Simulation summary

LaPd$_{2}$Al$_{2}$ (P4/nmm, no. 129), (001) biaxial strain, ε = +0.5%
functional: PBEsol
atomic volume: 19.3 Å³/atom

tetragonal SrHfO3 (I4/mcm), +1.5% uniaxial strain along [110]
functional: PBEsol
atomic volume: 13.6 Å³/atom